{"compound": "NiRh2Ru", "space_group": "P3m1", "method": "MACE-MPA-0 (machine-learned potential)", "V/N [Å³ per atom]": 13.3}
{"compound": "NiAl", "space_group": "R-3m", "system": "under biaxial strain of +4.5% in the (0001) plane", "method": "DFT-PBEsol", "unit cell dimension a [Å]": 2.823, "lattice constant c [Å]": 11.30, "volumetric mass density [g cm⁻³]": 5.471, "mean distance to the closest neighbouring atom [Å]": 2.491, "minimum first-shell distance around Al [Å]": 2.491, "longest Al–X distance (X = first-shell neighbor) [Å]": 2.823, "measured": "unstrained NiAl (B2, Pm-3m): density 5.9 g/cm³ (approximate)"}
{"compound": "ordered BaZr0.5Ti0.5Se3", "space_group": "Pmm2", "system": "under an applied pressure of 6 GPa", "method": "DFT-PBE", "remark": "doubtful: the k-mesh, or the interpolation on it, may be too coarse", "near-Fermi-level density of states (DOS, window half-width ≈ 0.2 eV) [states/eV per atom]": 0.126}
{"compound": "NaGaTe2", "space_group": "I4/mcm", "method": "PET-OMat-S (machine-learned potential)", "minimum optical phonon frequency ω_min at the Γ point (imaginary modes negative) [cm^-1]": 49.65}
{"compound": "NbLi4KO5", "space_group": "P-1", "system": "under biaxial strain of +3% in the (001) plane", "method": "DFT-PBEsol", "V/N [Å³ per atom]": 11.3}
{"compound": "FeGeSi", "space_group": "Fmmm", "system": "under biaxial strain of -1.5% in the (001) plane", "method": "DFT-PBEsol", "V/N [Å³ per atom]": 12.6}
{"compound": "TiV2NbO8", "space_group": "Pm", "method": "DFT (LDA)", "theoretical band gap Eg [eV]": 0.00}
{"compound": "ScAlO3", "space_group": "R32", "system": "+1.2% uniaxial strain along [0001]", "method": "DFT-PBE", "energy relative to the unstrained structure [meV atom⁻¹]": 1.127, "uniaxial stress (tension positive) [GPa]": 3.101}